- Pt7Ag (Fm-3m): GGA-PBEsol frequency of the lowest Γ-point optical mode (negative values denote imaginary frequencies) 90.36 1/cm
- trigonal LiAuB<sub>2</sub>C<sub>2</sub> (P-3m1): MACE-MPA-0 (machine-learned potential) (remark: doubtful: it relaxed to a cell whose proportions differ from the given one's by over 8%) frequency of the lowest Γ-point optical mode (negative values denote imaginary frequencies) 17.08 1/cm
- cubic ordered Ga<sub>0.25</sub>In<sub>0.75</sub>N (P-43m): r²SCAN frequency of the lowest Γ-point optical mode (negative values denote imaginary frequencies) 117.5 1/cm
- NaCl-type tin monosulfide, +1% (001) biaxial strain: GGA-PBEsol frequency of the lowest Γ-point optical mode (negative values denote imaginary frequencies) -29.67 1/cm
- SnI2, sheet: GGA-PBE frequency of the lowest Γ-point optical mode (negative values denote imaginary frequencies) 56.98 1/cm
- Sn3C2Ge (I-4m2): LDA frequency of the lowest Γ-point optical mode (negative values denote imaginary frequencies) 71.48 1/cm
- orthorhombic V<sub>2</sub>TaMoO<sub>8</sub> (Cmmm): SevenNet-0 (machine-learned potential) frequency of the lowest Γ-point optical mode (negative values denote imaginary frequencies) -434.3 1/cm
- tetragonal RhHgPb<sub>4</sub> (I422): PET-OMAD-S (machine-learned potential) frequency of the lowest Γ-point optical mode (negative values denote imaginary frequencies) 17.68 1/cm
- cubic Lu<sub>6</sub>AuIn (Pm-3): PET-MAD-S 1.6 (machine-learned potential) frequency of the lowest Γ-point optical mode (negative values denote imaginary frequencies) 13.62 1/cm
- cubic Li<sub>3</sub>NbS<sub>4</sub> (P-43m), +2.25% (001) biaxial strain: GGA-PBE frequency of the lowest Γ-point optical mode (negative values denote imaginary frequencies) 92.49 1/cm
- N-phase sodium niobate: GGA-PBEsol frequency of the lowest Γ-point optical mode (negative values denote imaginary frequencies) 84.60 1/cm
- tetragonal gold(I) bromide (AuBr) (P4<sub>2</sub>/ncm): vdW-DF-C09 frequency of the lowest Γ-point optical mode (negative values denote imaginary frequencies) 17.40 1/cm
- tetragonal SiZrCN (P4/mmm): GGA-PBEsol frequency of the lowest Γ-point optical mode (negative values denote imaginary frequencies) -279.6 1/cm
- trigonal ordered HgGa<sub>0.5</sub>Al<sub>0.5</sub>O<sub>2</sub> (P-3m1): GGA-PBE frequency of the lowest Γ-point optical mode (negative values denote imaginary frequencies) -86.09 1/cm
- tetragonal Cs<sub>2</sub>LiBiI<sub>6</sub> (P4/mmm): GGA-PBEsol frequency of the lowest Γ-point optical mode (negative values denote imaginary frequencies) -37.99 1/cm
- rhombohedral ordered HgS<sub>0.5</sub>Se<sub>0.5</sub> (R-3m): PET-OMat-S (machine-learned potential) frequency of the lowest Γ-point optical mode (negative values denote imaginary frequencies) -116.4 1/cm